Calculated properties

[DFT-PBE] TaMoN2 [P-6m2]: enthalpy of formation = -0.69 eV/atom
[DFT (LDA)] SbB2N3 [C2/m] (remark: doubtful: it includes the strain energy of another functional's geometry): enthalpy of formation = -0.56 eV/atom
[SCAN] Nb2Se5 [Pbam] (remark: doubtful: it includes the strain energy of another functional's geometry): enthalpy of formation = -0.49 eV/atom
[DFT-PBE] Hf2TiS3Se3 [P3m1] (remark: doubtful: it includes the strain energy of another functional's geometry): enthalpy of formation = -1.34 eV/atom
[DFT-PBE] LiTaO3 [Pnma]: enthalpy of formation = -2.62 eV/atom; vs measured: LiTaO3 (hexagonal, R3c): formation enthalpy = -1419.2 kJ/mol, or -2.9418 eV/atom (298 K)
[vdW-DF-cx] Fe4AsPCl2 [P4mm], ferromagnetically ordered (remark: doubtful: it includes the strain energy of another functional's geometry): enthalpy of formation = -0.14 eV/atom
[optB88-vdW] Heusler Ni2CuSn: enthalpy of formation = -0.06 eV/atom
[MACE-MPA-0 (machine-learned potential)] In2GaP3 [Imm2]: enthalpy of formation = -0.28 eV/atom
[WC] InAl2AsSb2 [Cm] (remark: doubtful: it includes the strain energy of another functional's geometry): enthalpy of formation = -0.19 eV/atom
[DFT-PBE] In3AlN3As [P3m1] (remark: doubtful: it includes the strain energy of another functional's geometry): enthalpy of formation = -0.15 eV/atom
[revTPSS] HfNbCN [R3m] (remark: doubtful: it includes the strain energy of another functional's geometry): enthalpy of formation = -1.25 eV/atom
[DFT-r2SCAN] Ca6BiSiN2 [Fm-3m]: enthalpy of formation = -0.98 eV/atom